r2SCAN meta-GGA run on Ni3Sn-type Ti₃In, copper atom occupying an indium lattice site, 16.7% Cu finished: density of states N(E) averaged over approximately EF ± 0.4 eV = 1.217 states/eV per atom
HSEsol run on Au₈Ga₃Sn₂ [C2/m], germanium atom occupying a gallium lattice site (8-fold site), 1 in 6 finished: density of states N(E) averaged over approximately EF ± 0.4 eV = 0.249 states/eV per atom
r2SCAN+SOC run on TaPt₄Zn₃ [P4/mmm], gallium atom occupying a zinc lattice site (site 2 of 2), 8.33% Ga finished: density of states N(E) averaged over approximately EF ± 0.4 eV = 0.324 states/eV per atom
r2SCAN meta-GGA run on Ti5Si4 [P41212], Al substituting for Si (site 2 of 2), 1 in 16 finished: density of states N(E) averaged over approximately EF ± 0.4 eV = 0.623 states/eV per atom
OFR2 run on NbS [P3m1], bismuth atom occupying a niobium lattice site, 1 in 18 finished: density of states N(E) averaged over approximately EF ± 0.4 eV = 0.641 states/eV per atom
HSE06 hybrid DFT run on SrTiPd6 [P4/mmm], neutral Pd vacancy (next to 8 Pd and 4 Sr), 32-atom cell finished: density of states N(E) averaged over approximately EF ± 0.4 eV = 0.302 states/eV per atom
TASK run on TiMo₃Se₃Te₅ [P1], antimony atom occupying a selenium lattice site (next to 1 Mo and 2 Ti), 1 in 6 finished: density of states N(E) averaged over approximately EF ± 0.4 eV = 0.413 states/eV per atom
DFT (PBEsol) run on Li₂MgIr [P4̄3m] finished: density of states N(E) averaged over approximately EF ± 0.4 eV = 0.332 states/eV per atom
DFT (PBEsol) run on MgLaAu₄Zn₂ [R3̄m], manganese atom occupying a magnesium lattice site, 1 in 4 finished: density of states N(E) averaged over approximately EF ± 0.4 eV = 0.442 states/eV per atom, spin polarization around the Fermi energy = -5.38 %, net spin magnetic moment per cell = 3.876 Bohr magnetons, highest spin moment of any atom = 3.865 Bohr magnetons
DFT (PBEsol) run on Y₂Co₃ZnGe₄ [P4̄m2], neutral zinc antisite on the yttrium site, 30-atom cell finished: density of states N(E) averaged over approximately EF ± 0.4 eV = 0.685 states/eV per atom, spin polarization around the Fermi energy = -7.47 %, net spin magnetic moment per cell = 1.246 Bohr magnetons, highest spin moment of any atom = 0.526 Bohr magnetons
r2SCAN+SOC run on Pd₇Au₆Sn₃ [P4/mmm], neutral gold antisite on the tin site (next to 4 Au and 8 Pd), 32-atom cell finished: density of states N(E) averaged over approximately EF ± 0.4 eV = 0.320 states/eV per atom
DFT-LDA run on Ru₃CoAl₄ [P4/mmm] finished: density of states N(E) averaged over approximately EF ± 0.4 eV = 0.708 states/eV per atom
rMS-RPBEl run on Y₂Pt₃AgGe₄ [P4̄m2], neutral platinum antisite on the yttrium site, 30-atom cell finished: density of states N(E) averaged over approximately EF ± 0.4 eV = 0.415 states/eV per atom
rMS-RPBEl run on Ag6InSb [P4/mmm], neutral In interstitial, 32-atom cell finished: density of states N(E) averaged over approximately EF ± 0.4 eV = 0.276 states/eV per atom
DFT (PBEsol) run on IrB₃ [P6̄m2], neutral boron vacancy (4-fold site), 72-atom cell finished: density of states N(E) averaged over approximately EF ± 0.4 eV = 0.442 states/eV per atom
HSE06+D3(BJ) run on MoReSn₂S₈ [P6̄m2] finished: density of states N(E) averaged over approximately EF ± 0.4 eV = 0.162 states/eV per atom
DFT (PBEsol) run on K2NiF4-type Sr₂RuO₄, arsenic atom occupying an oxygen lattice site (next to 1 Ru), 1 in 20 finished: density of states N(E) averaged over approximately EF ± 0.4 eV = 0.577 states/eV per atom
r2SCAN meta-GGA run on D03 Fe3Ga [Fm-3m], Si substituting for Fe (next to 8 Fe), 8.33% Si finished: density of states N(E) averaged over approximately EF ± 0.4 eV = 0.701 states/eV per atom, spin polarization around the Fermi energy = -49.76 %, net spin magnetic moment per cell = 24.77 Bohr magnetons, highest spin moment of any atom = 2.625 Bohr magnetons
DFT-LDA run on W₂Re₂SSe₇ [P1] finished: density of states N(E) averaged over approximately EF ± 0.4 eV = 0.387 states/eV per atom
HSE06 hybrid DFT run on LaIrSiN [P4/nmm], antimony atom occupying a silicon lattice site, 1 in 8 finished: density of states N(E) averaged over approximately EF ± 0.4 eV = 0.217 states/eV per atom
PBEsol+SOC run on Fe₅Co [P3̄m1] (remark: doubtful: the cells may be in different spin or electronic states, so their differences needn't come from the stated change) finished: density of states N(E) averaged over approximately EF ± 0.4 eV = 1.446 states/eV per atom
r2SCAN+SOC run on Ag₈Cu₄Al₁₅In [R3m] finished: density of states N(E) averaged over approximately EF ± 0.4 eV = 0.319 states/eV per atom
WC run on Nb₃Ag [Fm3̄m] finished: density of states N(E) averaged over approximately EF ± 0.4 eV = 0.985 states/eV per atom, alloy formation energy referenced to the Im3̄m phases of niobium and silver = 250.6 meV/atom
DFT (PBEsol) run on Mo₃B₂ [P4/mbm], germanium atom occupying a molybdenum lattice site (6-fold site), 16.7% Ge finished: density of states N(E) averaged over approximately EF ± 0.4 eV = 0.482 states/eV per atom
DFT (PBEsol) run on La3NPBi [P21/m], neutral P vacancy, 24-atom cell finished: density of states N(E) averaged over approximately EF ± 0.4 eV = 0.422 states/eV per atom
r2SCAN-L run on MgRh6Si4 [P-6m2], Sb substituting for Si (9-fold site), 1 in 12 finished: density of states N(E) averaged over approximately EF ± 0.4 eV = 0.383 states/eV per atom
HSE12s run on Sn₅Ge₃Si₄ [Pm] finished: density of states N(E) averaged over approximately EF ± 0.4 eV = 0.049 states/eV per atom
r2SCAN meta-GGA run on Y₂Rh₃Ge [R3̄m], gallium atom occupying a germanium lattice site, 1 in 4 finished: density of states N(E) averaged over approximately EF ± 0.4 eV = 0.512 states/eV per atom
HSE06+D3(BJ) run on Hf₄SSe₆Te [P3m1], iodine atom occupying a selenium lattice site (site 6 of 6), 1 in 24 finished: density of states N(E) averaged over approximately EF ± 0.4 eV = 0.181 states/eV per atom
HSE06 hybrid DFT run on Ta₄Nb₄CN₃ [P3m1], neutral carbon self-interstitial, 48-atom cell finished: density of states N(E) averaged over approximately EF ± 0.4 eV = 0.354 states/eV per atom
DFT-LDA run on Sr₃BiO₆ [R3̄], barium atom occupying a strontium lattice site (site 2 of 2), 16.7% Ba finished: density of states N(E) averaged over approximately EF ± 0.4 eV = 1.001 states/eV per atom
DFT (PBEsol) run on Pt₂NiPd₅Ge₄Si₄ [I4mm] finished: density of states N(E) averaged over approximately EF ± 0.4 eV = 0.281 states/eV per atom, mixing energy relative to PtNi₃Ge₂Si₂ and PtPd₃Ge₂Si₂ in the Pmm2 structure = 12.61 meV/atom